First-principles data

Crystal & Symmetry & System & Method & Remark & Result \\
\hline
sapphire (aluminum oxide) & - & Ca at the Al position paired with a Cu interstitial defect, charge +1, spin 1/2, about C1 symmetry, nucleus: O with 1 Cu at 1.86 Å, 3 Al at 1.87 to 2.08 Å and 1 Ca at 2.31 Å, 1.86 Å from the atom with the most spin & r2SCAN on HSE06 geometries & - & ¹⁷O NQCC -2.99 MHz; local spin population from Voronoi analysis 0.127 electrons \\
monoclinic gallium(III) oxide & - & N at the O position paired with Zn at the Ga position, in its lowest form at each charge & HSE & not checked against measurements & defect relaxation volume for q = 0 5.9 Å^3; dE_f/dε for biaxial strain in the (001) plane, tension positive, q = 0 -218 meV/%; slope of defect formation energy vs. axial tensile strain, uniaxial stress in the [100] direction, q = 0 -113 meV/% \\
zinc blende gallium phosphide & - & antisite P on the Ga sublattice, net spin 1 μB at charge +1 and 0 μB at charge 0 & r²SCAN & one vibration describes it poorly; from an extrapolated curve; such values missed their lab check & Huang–Rhys factor on the q = +1 potential energy surface, starting from the q = 0 structure 53 \\
(101)-oriented alpha-cristobalite SiO2 with a silanol number of 4.9 OH/nm2 (all single silanols) & - & reaction O-InMe2* + H2Se → O-InMe(SeH)* + CH4 (co-reactant's ligand exchange; following O-H* + InMe3 → O-InMe2* + CH4; the grafted In is bonded to one O and one OH of the surface), 1.63 nm² cell & transition-state theory on RPBE//r2SCAN+rVV10 & r2SCAN+rVV10 missed its lab check on barriers & log10(r/s⁻¹) per free site from the gas at 1 Torr and 100 °C -8.3; log10(r/s⁻¹) per free site from the gas at 1 Torr and 200 °C -6.1; log10(r/s⁻¹) per free site from the gas at 1 Torr and 300 °C -4.7; log10(r/s⁻¹) per free site from the gas at 1 Torr and 400 °C -3.7 \\
bare tetragonal SrTiO3(001), SrO-ended & - & ordered monolayer of the carboxylic acid C11H5F17O2 (R-COOH → RCOO* + H*, R = 1H,1H,2H,2H-perfluorodecyl, H* on a surface anion), 1.65 molecules per nm², 1 per cell & rev-vdW-DF2 & this kind of calculation missed its lab check; such changes were mostly too negative & work function change upon coating (vacuum level shift, no band bending) 1.24 eV \\
niobium nitride & Fm-3m & under a constant hydrostatic pressure of 8 GPa, in shear on (110) along [1-10], other stresses relaxed, stress and strain counted from the hydrostatic state & GGA-PBEsol & in r2SCAN the structure is unstable, or nearly so, even before it's strained & shear force per unit deformed area at 1.4% shear strain 4.65 GPa; shear force per unit deformed area at 3.5% shear strain 10.9 GPa; shear force per unit deformed area at 7% shear strain 20.1 GPa; shear force per unit deformed area at 10.5% shear strain 27.1 GPa; shear force per unit deformed area at 14% shear strain 30.8 GPa; shear force per unit deformed area at 17.5% shear strain 32.2 GPa \\
O vacancy near the GeO2/Ge(001) interface (model 2) & - & 1.5 Å into the Ge from interface 1, total charge +1, reaction: Ge-H-Ge → Ge-Ge + H on a nearby anion & HSE06 + transition-state theory with a kT/h prefactor & one path at one site in one model; not checked against measurements & decadic logarithm of the forward rate constant in 1/s, corrected for zero-point energy, at 125 °C 2.9; decadic logarithm of the forward rate constant in 1/s, corrected for zero-point energy, at 400 °C 7.2 \\
4H-silicon carbide & P63mc & Re at the Si position, 4H polytype, charge +2, spin 1/2, on the quasi-cubic site of Si, about C1 symmetry, nucleus: Re with 4 C at 1.94 to 1.95 Å, part of the defect and with the most spin & PBEsol on HSE06 geometries & - & local spin population from Voronoi analysis 0.599 electrons \\
wurtzite gallium nitride & P63mc & Cd at the Ga position paired with F at the N position, charge +1, atom: F with 3 Ga at 2.12 to 2.18 Å and 1 Cd at 2.39 Å, part of the defect & r²SCAN & - & ground-state partial charge on fluorine from Bader analysis -0.82 e \\
cubic boron phosphide & - & La at the B position, charge +1, 1 unpaired electron, La relaxed off the site, no free-carrier scattering & PBEsol (partly with r2SCAN force constants) + T-matrix and Boltzmann transport & the same calculation in r2SCAN missed its lab check on dopants that give free carriers; leaves out scattering by the defect's spin or reorientation; rough, as it's largely extrapolated to long waves; rough, as its electronic state depends on the k-points; sensitive to a small gap between the defect's levels & κ_lat(300 K) at a defect concentration of 1×10²¹ cm⁻³ 22.0 W/(m·K) \\
amorphous ZrF4 (a-ZrF4) & - & reaction ZrH* + F* + H2(g) → ZrH2* + HF(g) at a top Zr atom (originally bonded to 6 F), 1.39 nm² cell & HSE06-D3(BJ)//r2SCAN+rVV10 & not checked against measurements; one site of one small amorphous model & ΔE_rxn for the ligand-uptake step 1.94 eV \\
cerium-doped c-SrTiO3 (Pm-3m) (Ce on 6.25% of Sr sites, 1.0×10²¹ Ce atoms per cm³) & - & periodic array of neutral dopants, at the undoped r2SCAN lattice & r²SCAN & the same calculation in HSE06 missed its lab check; forms that distort the whole host were lower & SOC-induced change in the optical effective mass (undoped host, rigid-band approximation, same electron concentration) 1 % \\